Simulation summary

1. VPtGa (I4mm), (110) face, 3.9 Å film: MACE-MPA-0 (machine-learned potential) surface energy σ 1.56 J m-2
2. NaCeSe$_2$ (R$\bar{3}$m), (11$\bar{2}$0) face, 12.7 Å film: HSE (remark: doubtful: it includes the strain energy of another functional's geometry) surface energy σ 0.72 J m-2
3. Zr$_2$TiNb$_2$N$_5$ (I4mm), (110) face, 8.8 Å film: r²SCAN surface energy σ 1.30 J m-2
4. SrAuZnSi$_2$ (I$\bar{4}$m2), (100) face, 4.3 Å film: rev-vdW-DF2 (remark: doubtful: it includes the strain energy of another functional's geometry) surface energy σ 1.03 J m-2
5. Mg$_3$Y$_3$PtSi$_2$ (P$\bar{6}$2m), (10$\bar{1}$0) face, 12.4 Å film: r²SCAN surface energy σ 1.35 J m-2
6. Ni2CuAl (Pmmm), (110) surface, 10.3 Å film: optPBE-vdW surface energy σ 1.67 J m-2
7. In$_2$S$_3$ (P2$_1$/m), (100) face, 12.4 Å film: GGA-PBEsol (remark: doubtful: the cells may differ in a second way, such as a distortion that only some of them made, so their differences needn't come from the stated change) surface energy σ 0.41 J m-2
8. MoGaO$_4$ (I4$_1$md), (110) face, 4.6 Å film: optB88-vdW (remark: doubtful: it includes the strain energy of another functional's geometry) surface energy σ 1.13 J m-2
9. La2Pd2Sn (P4/mbm), (100) surface, 11.7 Å film: r²SCAN surface energy σ 1.18 J m-2
10. MgLaPt4Al2 (R-3m), (11-20) surface, 4.3 Å film: GGA-PBEsol surface energy σ 1.42 J m-2
11. YScAsTe (R3m), (11$\bar{2}$0) face, 6.0 Å film: HSE (remark: doubtful: it includes the strain energy of another functional's geometry) surface energy σ 1.06 J m-2
12. HfMoN (P4/nmm), (101) face, 8.8 Å film: MS-B86bl (remark: doubtful: it includes the strain energy of another functional's geometry) surface energy σ 3.25 J m-2
13. V8Cr (I4/mmm), (101) surface, 8.4 Å film: HSE (remark: doubtful: it includes the strain energy of another functional's geometry) surface energy σ 2.79 J m-2
14. KZnP (P6$_3$/mmc), (11$\bar{2}$0) face, 8.1 Å film: HSE surface energy σ 0.53 J m-2
15. Ti$_5$Ru$_4$Cu (P4/m), (110) face, 14.4 Å film: r2SCAN+SOC (remark: doubtful: it includes the strain energy of another functional's geometry) surface energy σ 2.91 J m-2
16. BaIrO$_3$ (P6$_3$mc), (10$\bar{1}$0) face, 14.8 Å film: HSE (remark: doubtful: it includes the strain energy of another functional's geometry) surface energy σ 0.37 J m-2